Simulation summary

Formula, Symmetry, System, Method, Calculated smallest direct gap [eV]
SnHfZn2O6, No. 146, -1% axial strain in the [0001] direction, HSE06@PBE, 4.311